Simulation summary

At the DFT (r2SCAN) level, an In atom (bonded to 7 O; 3.69 Å from the defect) at an O vacancy holding one H (charge +1; as H on metal; the missing O was bonded to 2 In and 2 Zn; nearest metals Zn at 1.8 Å, Zn at 1.9 Å, In at 2.0 Å, In at 2.6 Å and In at 3.7 Å) in amorphous multicomponent oxide with In, Ga and Zn cations in a mole ratio of 4:2:3 (remark: such values missed their lab check, which had only other elements; a learned potential made the glass) shows a ¹¹⁵In C_Q of -141 MHz and a η (EFG) of 0.54. At the HSE06 on r2SCAN geometries level, an In atom (bonded to 5 O; 3.74 Å from the defect) at interstitial H (charge -1; as a hydroxyl; nearest metals Ga at 2.5 Å, In at 2.7 Å, Zn at 3.0 Å, In at 3.4 Å and In at 3.5 Å) in amorphous InGaZnO4 cooled from the melt at 270 K/ps (remark: such values missed their lab check, which had only other elements; a learned potential made the glass; it may ionize in a larger cell; metals trap two of the electrons, and in HSE06 such forms are almost never as stable as charge +1) shows a ¹¹⁵In C_Q of -247 MHz. At the DFT (r2SCAN) level, an In atom (bonded to 5 O; 3.51 Å from the defect) at an O vacancy (charge 0; the missing O was bonded to 1 In and 3 Zn; nearest metals Zn at 1.5 Å, Zn at 1.7 Å, Zn at 1.7 Å, Zn at 2.7 Å and In at 3.0 Å) in amorphous In-Zn oxide (In:Zn = 1:1) (remark: such values missed their lab check, which had only other elements; a learned potential made the glass; it may ionize in a larger cell; includes a lasting rearrangement of the glass) shows a ¹¹⁵In C_Q of 182 MHz and a η (EFG) of 0.77. According to HSE06 on r2SCAN geometries, an In atom (bonded to 6 O; 2.52 Å from the defect) at interstitial H (charge +1; as a hydroxyl; nearest metals In at 2.5 Å, In at 2.5 Å, In at 2.6 Å, In at 2.7 Å and In at 2.8 Å) in amorphous In2O3 (remark: such values missed their lab check, which had only other elements; a learned potential made the glass) has a ¹¹⁵In C_Q of 129 MHz. At the HSE06 on r2SCAN geometries level, an In atom (bonded to 5 O; to 6 O without the defect; 2.92 Å from the defect) at interstitial H (charge -1; as a hydroxyl; nearest metals Ga at 2.4 Å, In at 2.4 Å, In at 2.7 Å, Ga at 2.9 Å and In at 2.9 Å) in amorphous multicomponent oxide with In, Ga and Zn cations in a mole ratio of 5:1:3 (remark: such values missed their lab check, which had only other elements; a learned potential made the glass; the structure isn't a minimum in HSE06; metals trap two of the electrons, and in HSE06 such forms are almost never as stable as charge +1; includes a lasting rearrangement of the glass) shows a ¹¹⁵In C_Q of -295 MHz. At the HSE06 on r2SCAN geometries level, an In atom (bonded to 5 O; to 6 O without the defect; 3.25 Å from the defect) at interstitial H (charge -1; as H on metal; nearest metals In at 1.7 Å, In at 2.1 Å, Zn at 2.5 Å, In at 3.2 Å and In at 3.4 Å) in amorphous multicomponent oxide with In, Ga and Zn cations in a mole ratio of 2:1:1 (remark: such values missed their lab check, which had only other elements; a learned potential made the glass; usually not the lowest form at this charge; includes a lasting rearrangement of the glass) shows a ¹¹⁵In C_Q of -117 MHz. According to HSE06 on r2SCAN geometries, an In atom (bonded to 6 O; 3.85 Å from the defect) at an O vacancy holding one H (charge -1; as H on metal; the missing O was bonded to 3 In and 1 Ga; nearest metals In at 1.7 Å, Ga at 2.2 Å, In at 2.2 Å, Ga at 2.5 Å and Ga at 3.5 Å) in amorphous In-Ga-O with In:Ga = 2:1 (remark: such values missed their lab check, which had only other elements; a learned potential made the glass; metals trap two of the electrons, and in HSE06 such forms are almost never as stable as charge +1) has a ¹¹⁵In C_Q of 124 MHz. At the DFT (r2SCAN) level, an In atom (bonded to 6 O at 2.08 to 2.34 Å) in amorphous In-Ga-Zn oxide (In:Ga:Zn = 10:1:1) (defect-free, quenched sample 3) (remark: such values missed their lab check, which had only other elements; a learned potential made the glass) shows a ¹¹⁵In C_Q of 300 MHz and a η (EFG) of 0.47. At the LAK on r2SCAN geometries level, an In atom (bonded to 5 O at 2.06 to 2.38 Å) in amorphous multicomponent oxide with In, Ga and Zn cations in a mole ratio of 3:1:1 (defect-free, quenched sample 1) (remark: such values missed their lab check, which had only other elements; a learned potential made the glass) shows a ¹¹⁵In C_Q of 218 MHz. According to HSE06 on r2SCAN geometries, an In atom (bonded to 5 O; 3.87 Å from the defect) at interstitial H (charge +1; as a hydroxyl; nearest metals Zn at 2.6 Å, In at 2.7 Å, Zn at 2.8 Å, In at 2.9 Å and In at 3.2 Å) in amorphous In-Zn oxide (In:Zn = 5:1) (remark: such values missed their lab check, which had only other elements; a learned potential made the glass) has a ¹¹⁵In C_Q of -154 MHz. According to LAK on r2SCAN geometries, an In atom (bonded to 6 O; 3.05 Å from the defect) at interstitial H (charge -1; as H on metal; nearest metals Zn at 1.7 Å, In at 2.0 Å, Zn at 3.0 Å, In at 3.0 Å and Zn at 3.5 Å) in amorphous multicomponent oxide with In, Ga and Zn cations in a mole ratio of 2:1:3 (remark: such values missed their lab check, which had only other elements; a learned potential made the glass; usually not the lowest form at this charge) has a ¹¹⁵In C_Q of -311 MHz. At the LAK on r2SCAN geometries level, an In atom (bonded to 5 O; 3.90 Å from the defect) at an O vacancy (charge +2; the missing O was bonded to 3 In; nearest metals In at 2.2 Å, In at 2.3 Å, In at 2.3 Å, In at 3.6 Å and In at 3.6 Å) in amorphous In-Ga-O with In:Ga = 3:1 (remark: such values missed their lab check, which had only other elements; a learned potential made the glass; the sign means little, as η is near 1) shows a ¹¹⁵In C_Q of -163 MHz. According to LAK on r2SCAN geometries, an In atom (bonded to 5 O; 3.95 Å from the defect) at an O vacancy holding one H (charge +1; as H on metal; the missing O was bonded to 1 In and 3 Zn; nearest metals Zn at 1.9 Å, Zn at 1.9 Å, Zn at 1.9 Å, In at 2.4 Å and Zn at 3.4 Å) in amorphous In-Ga-Zn oxide (In:Ga:Zn = 1:1:4) (remark: such values missed their lab check, which had only other elements; a learned potential made the glass) has a ¹¹⁵In C_Q of 127 MHz. At the HSE06 on r2SCAN geometries level, an In atom (with a share of the trapped electrons; neighbours O at 2.07, 2.12, 2.15 and 2.21 Å; nearest metal Zn at 2.84 Å; 2.03 Å from the defect) at an O vacancy (charge 0; the missing O was bonded to 2 In and 2 Zn; nearest metals Zn at 1.6 Å, In at 2.0 Å, Zn at 2.2 Å, In at 2.6 Å and Zn at 2.7 Å) in amorphous In-Zn oxide (In:Zn = 1:3) (remark: such values missed their lab check, which had only other elements; a learned potential made the glass; it may ionize in a larger cell; the sign means little, as η is near 1) shows a ¹¹⁵In C_Q of 153 MHz and a η (EFG) of 0.99. According to HSE06 on r2SCAN geometries, an In atom (bonded to 5 O; 3.77 Å from the defect) at an O vacancy holding one H (charge -1; as H on metal; the missing O was bonded to 1 In, 2 Ga and 1 Zn; nearest metals Ga at 1.8 Å, In at 2.0 Å, In at 2.2 Å, Zn at 2.5 Å and In at 3.2 Å) in amorphous multicomponent oxide with In, Ga and Zn cations in a mole ratio of 1:2:1 (remark: such values missed their lab check, which had only other elements; a learned potential made the glass; the structure isn't a minimum in HSE06; metals trap two of the electrons, and in HSE06 such forms are almost never as stable as charge +1) has a ¹¹⁵In C_Q of -268 MHz. At the HSE06 on r2SCAN geometries level, an In atom (bonded to 6 O; to 5 O without the defect; 2.71 Å from the defect) at interstitial H (charge -1; as a hydroxyl; nearest metals Zn at 2.6 Å, In at 2.7 Å, In at 2.7 Å, In at 2.8 Å and Zn at 3.0 Å) in amorphous multicomponent oxide with In, Ga and Zn cations in a mole ratio of 2:1:2 (remark: such values missed their lab check, which had only other elements; a learned potential made the glass; metals trap two of the electrons, and in HSE06 such forms are almost never as stable as charge +1; includes a lasting rearrangement of the glass) shows a ¹¹⁵In C_Q of -145 MHz. According to LAK on r2SCAN geometries, an In atom (with a share of the trapped electrons; neighbours O at 2.10, 2.15, 2.25 and 2.30 Å; nearest metal In at 2.84 Å; 1.83 Å from the defect) at an O vacancy (charge 0; the missing O was bonded to 4 In; nearest metals In at 1.7 Å, In at 1.8 Å, In at 2.5 Å, Zn at 2.9 Å and In at 2.9 Å) in amorphous In-Zn-O with In:Zn = 1:2 (remark: such values missed their lab check, which had only other elements; a learned potential made the glass; includes a lasting rearrangement of the glass) has a ¹¹⁵In C_Q of 295 MHz and a η (EFG) of 0.26. At the LAK on r2SCAN geometries level, an In atom (bonded to 5 O; 3.80 Å from the defect) at interstitial H (charge -1; as H on metal; nearest metals Ga at 1.6 Å, Zn at 2.0 Å, Ga at 2.6 Å, Ga at 2.9 Å and Ga at 3.0 Å) in amorphous multicomponent oxide with In, Ga and Zn cations in a mole ratio of 1:3:2 (remark: such values missed their lab check, which had only other elements; a learned potential made the glass; usually not the lowest form at this charge) shows a ¹¹⁵In C_Q of 385 MHz. According to LAK on r2SCAN geometries, an In atom (bonded to 5 O; to 6 O without the defect; 3.47 Å from the defect) at an O vacancy holding one H (charge +1; as H on metal; the missing O was bonded to 3 In and 1 Zn; nearest metals Zn at 1.9 Å, In at 2.2 Å, In at 2.3 Å, In at 2.7 Å and Zn at 3.6 Å) in amorphous multicomponent oxide with In, Ga and Zn cations in a mole ratio of 1:1:2 (remark: such values missed their lab check, which had only other elements; a learned potential made the glass; includes a lasting rearrangement of the glass) has a ¹¹⁵In C_Q of -324 MHz. At the DFT (r2SCAN) level, an In atom (bonded to 5 O; 3.82 Å from the defect) at an O vacancy (charge +2; the missing O was bonded to 1 In and 2 Zn; nearest metals Zn at 2.2 Å, In at 2.6 Å, Zn at 2.9 Å, Zn at 3.2 Å and In at 3.2 Å) in amorphous multicomponent oxide with In, Ga and Zn cations in a mole ratio of 3:1:2 (remark: such values missed their lab check, which had only other elements; a learned potential made the glass) shows a ¹¹⁵In C_Q of -172 MHz and a η (EFG) of 0.49. At the HSE06 on r2SCAN geometries level, an In atom (neighbours O at 2.11, 2.13, 2.15 and 2.25 Å; H at 1.85 Å; nearest metal Ga at 3.20 Å; 1.65 Å from the defect) at an O vacancy holding one H (charge -1; as H on metal; the missing O was bonded to 4 In; nearest metals In at 1.7 Å, In at 2.2 Å, In at 2.3 Å, In at 2.6 Å and In at 3.7 Å) in amorphous In-Ga-Zn oxide (In:Ga:Zn = 5:1:6) (remark: such values missed their lab check, which had only other elements; a learned potential made the glass; it may ionize in a larger cell; metals trap two of the electrons, and in HSE06 such forms are almost never as stable as charge +1) shows a ¹¹⁵In C_Q of 361 MHz and a η (EFG) of 0.53. According to DFT (r2SCAN), an In atom (bonded to 6 O at 2.07 to 2.28 Å) in amorphous In-Ga-O with In:Ga = 1:5 (defect-free, quenched sample 1) (remark: such values missed their lab check, which had only other elements; a learned potential made the glass) has a ¹¹⁵In C_Q of -213 MHz and a η (EFG) of 0.80.